Calculated properties

compound  space group  case  experimental value  functional  ionization potential (IP) [eV]
α-quartz SiO$_{2}$  P3$_{1}$21  (0001)-oriented surface, 5.5 Å film  SiO2 (amorphous): ionisation energy = 9.4 eV  r2SCAN meta-GGA  8.68
LaTaN$_{2}$O  Fmmm  (110)-oriented surface, 5.6 Å film  -  WC  3.89